First-principles data

Within optB88-vdW, TaW3Cu2 (Cmmm, no. 65) (under uniaxial strain of +3% in the [010] direction) is found to have a density of states within about 0.2 eV of the Fermi level of 0.718 states/eV per atom, an energy relative to the unstrained cell of 10.02 meV/atom and a uniaxial stress, positive in tension of 7.208 GPa.

RbAg2AuS2 (C2/c, no. 15) was studied in r2SCAN-L, where its hole mass (harmonic mean over directions) equals 0.651 m_e.

Within SCAN, Na2H4InO4Br (P4/nmm, no. 129) (constrained to the Na2H4InO4Cl lattice) is found to have a theoretical band gap of 3.89 eV.

Within r2SCANh, CsInAs (C2/m, no. 12) is found to have a theoretical band gap of 1.14 eV.

Mg2TiGeO6 (C2/m, no. 12) (constrained to the Mg2SnGeO6 lattice) was studied in HSE06, where its theoretical band gap equals 3.96 eV.

Sb4S3Se2Te (P3m1) (+1.5% uniaxial strain along [1-100]) was studied in r2SCAN+D3(BJ), where its volume equals 26.9 Å³ per atom.

Within r2SCAN+rVV10, Hf2ZrSnTe6S2 (P2/m, no. 10) is found to have a density of 6.422 g/cm³, a mean distance to the nearest neighbour of 2.724 Å, a lattice constant a of 9.470 Å, a lattice constant b of 3.896 Å, a lattice constant c of 9.790 Å and a β of the conventional cell of 91.28 °.

Within revM06, 2H-SrNiO3 (pressure: 9 GPa) is found to have an onset of strong absorption (10 per μm) of 5.468 eV, a reflectance at 589 nm of 14.68 %, a refractive index at 589 nm of 2.242, an extinction coefficient at 589 nm of 0.000, a refractive index at 193 nm of 2.291 and an extinction coefficient at 193 nm of 1.653.

Within LDA, AuZnGa2 (Cmcm, no. 63) is found to have a density of states within about 0.2 eV of the Fermi level of 0.270 states/eV per atom.

Within PBEsol, HfTiNbGa (P4mm, no. 99) is found to have a volume of 17.4 Å³ per atom.

Within HSE06, CaMnSb2 (P4/nmm, no. 129) (+3% (001) biaxial strain, out-of-plane dimension fixed) is found to have a net magnetic moment of 0.00 μB per atom.

Within PBEsol, InBN2 (P3m1, no. 156) (remark: doubtful) is found to have a static dielectric constant of 24.4.

OsS2I12 (C2/m) was studied in rVV10, where its shear modulus (Hill average) equals 4.15 GPa, its Young's modulus (Hill average) equals 11.25 GPa and its Poisson's ratio (Hill average) equals 0.354.

Within vdW-DF-cx, La4GeAsSe2 (Imma, no. 74) (Imma ordered phase, 46% dissimilar pairs) is found to have a density of states within about 0.4 eV of the Fermi level of 0.329 states/eV per atom.

Within r2SCAN, SiGeO4 (I-4, no. 82) is found to have a mean electron effective mass of 0.54 electron masses.

Within LDA, C2Cl3N (P21/c, no. 14) (pressure: 1.5 GPa) is found to have a mean electron effective mass of 1.26 electron masses.